Simulation summary

Within HSE, RbBiCr4O14 (space group P2_1/c, monoclinic) is found to have a calculated minimum direct band gap of 3.46 eV, a calculated band gap including spin-orbit coupling of 3.33 eV and a calculated E_g^dir (with SOC) of 3.36 eV.
AgOsCl2F6 (space group Cmmm, orthorhombic) was studied in r2SCAN+rVV10, where its calculated minimum direct band gap equals 1.99 eV and its calculated band gap including spin-orbit coupling equals 1.42 eV.
RbNiRuBr6 (space group P312, trigonal) was studied in HSE, where its calculated minimum direct band gap equals 1.95 eV.
Bi2Si3O9 (space group P6_3/m, hexagonal) was studied in HSE, where its calculated minimum direct band gap equals 5.09 eV, its calculated band gap including spin-orbit coupling equals 4.79 eV and its calculated E_g^dir (with SOC) equals 4.79 eV.
Within HSE, Na2AgPbF8 (space group Cmmm, orthorhombic) is found to have a calculated minimum direct band gap of 3.05 eV and a calculated band gap including spin-orbit coupling of 3.00 eV.
Within HSE, Na3FeSiO4(CO3) (space group P2_1/m, monoclinic) is found to have a calculated minimum direct band gap of 4.12 eV.
C15H11N3O3 (space group Cc) was studied in HSE, where its calculated minimum direct band gap equals 2.71 eV and its calculated band gap including spin-orbit coupling equals 2.71 eV.
Li2Mn3I8 (space group R-3m, rhombohedral) was studied in HSE, where its calculated minimum direct band gap equals 3.49 eV and its calculated band gap including spin-orbit coupling equals 3.18 eV.
Y6C3SeS2 (space group C2/m, monoclinic) was studied in HSE, where its calculated minimum direct band gap equals 0.66 eV, its calculated band gap including spin-orbit coupling equals 0.38 eV and its calculated E_g^dir (with SOC) equals 0.66 eV.
Cs2WOCl5 (space group I4mm, tetragonal) was studied in HSE, where its calculated minimum direct band gap equals 2.76 eV.
Within HSE, Cs3Rh2H9 (space group P63/mmc) is found to have a calculated minimum direct band gap of 3.67 eV and a calculated band gap including spin-orbit coupling of 3.61 eV.
Measurements on AlAs (F-43m) find a smallest direct gap of 3.1 eV (300 K, at Gamma). Measurements on AlAs (phase not stated) find a band gap of 2.2 eV (at 0 or 4 K). Within HSE, wurtzite AlAs (space group P63mc) is found to have a calculated minimum direct band gap of 2.53 eV, a calculated band gap including spin-orbit coupling of 2.29 eV and a calculated E_g^dir (with SOC) of 2.42 eV.